With scalar-relativistic PBE0, we obtain for a neutral Xe atom interacting with a neutral Cs atom in vacuum (head-on approach along the lowest potential curve found, at the stated c.m. energy) (remark: not checked against measurements) an apsis of the collision at 1 eV of 2.953 angstrom, an apsis of the collision at 3 eV of 2.589 angstrom, an apsis of the collision at 10 eV of 2.178 angstrom, an apsis of the collision at 30 eV of 1.800 angstrom, an apsis of the collision at 100 eV of 1.384 angstrom and an apsis of the collision at 300 eV of 1.049 angstrom.

Calculations on the surface reaction of acac ligands with adsorbed H2O2 to adsorbed Hacac and OOH on Ir(111) (Hacac: acetylacetone (enol), acac: acetylacetonate) with optB88-vdW//rev-vdW-DF2 (remark: the same calculation in rev-vdW-DF2 missed its lab check; a lower minimum lies just before the saddle; the top lies below the separated reactants or products) yield an Ea relative to separately adsorbed reactants of -0.10 eV.

With ωB97M-V/SMD//B3LYP-D4, we obtain for the first transition state in the aqueous oxidation of the Si-Si bond of Si(SiH3)(OH)2-SiH3 (a cluster model of silicon) by H2O2 with NH3 (3 further explicit waters, etchant at 1 mol/L, its parts already together, multistep oxidation; at this point: Si-O forms) a Wiberg index of the scissile Si–Si bond to the leaving group of 0.92, a central Si atomic charge (IAO) of 1.07 e, an intrinsic atomic orbital (IAO) charge of the departing silicon of 0.32 e and a Wiberg bond order (WBO) of the forming silicon–oxygen bond of 0.18.

With HSE06, we obtain for W on Hf's site in a stack of orthorhombic Hf0.5Zr0.5O2 between W(001) electrodes (interface 1, 1.7 Å from the electrode's outermost plane, site with 6 O neighbours, 7.5×10¹³ per cm²) (remark: one site in one model; the defect moves or rebonds away from this site; includes another atom's leaving its site) a Bader charge transfer from defect to electrode, in electrons gained by the electrode of -1.50 and an atoms-in-molecules (AIM) net charge on the tungsten atom of 0.14 e.

Calculations on a Zn atom (with a share of the trapped electrons; neighbours O at 1.96, 2.06 and 2.07 Å; nearest metal In at 2.62 Å; 2.63 Å from the defect) at interstitial H (charge -1; as a hydroxyl; nearest metals Zn at 2.3 Å, Zn at 2.6 Å, Zn at 2.6 Å, Zn at 2.6 Å and Zn at 2.7 Å) in amorphous In-Zn oxide (In:Zn = 1:2) with LAK ΔSCF on r2SCAN geometries (remark: not checked against measurements; a learned potential made the glass; it may ionize in a larger cell; metals trap two of the electrons, and in HSE06 such forms are almost never as stable as charge +1; without the cell's charged background, about 0.2 eV higher per unit of positive charge) yield a Zn 2p core-level binding energy shift relative to the Zn average in the defect-free film of -0.12 eV.

With HSE06, we obtain for nickel at an interstitial site in zirconia (space group Pca21, #29) (remark: a further charge may be stable; a lower state may be missing; this method missed its lab check) a q_max (stable charge states) of 4 e and a minimum stable charge state of -2 e.

Calculations on an O atom (bonded to 3 Ga; to 2 Ga and 1 Zn without the defect; 1.46 Å from the defect) at an O vacancy (charge +2; the missing O was bonded to 3 Ga; nearest metals Ga at 1.7 Å, Ga at 2.1 Å, Ga at 2.7 Å, Ga at 2.7 Å and In at 3.3 Å) in InGaZnO4 quenched into the amorphous state at 3 K ps⁻¹ with r2SCAN (remark: such values missed their lab check; a learned potential made the glass; includes a lasting rearrangement of the glass) yield a ¹⁷O quadrupole coupling constant (C_Q) of 5.29 MHz and a quadrupolar asymmetry parameter ηQ of 0.41.

With r2SCAN, we obtain for an In atom (bonded to 6 O; to 5 O without the defect; 2.75 Å from the defect) at an O vacancy holding two H (charge +2; as one H on metal and a hydroxyl; the missing O was bonded to 1 In and 3 Zn; nearest metals Zn at 1.8 Å, In at 2.0 Å, Zn at 2.4 Å, Zn at 2.4 Å and In at 3.6 Å) in amorphous InGaZnO_x (In/Ga/Zn molar ratio 5/1/6) (remark: such values missed their lab check, which had only other elements; a learned potential made the glass; includes a lasting rearrangement of the glass) a QCC C_Q for In-115 of 112 MHz and a quadrupolar asymmetry parameter ηQ of 0.80.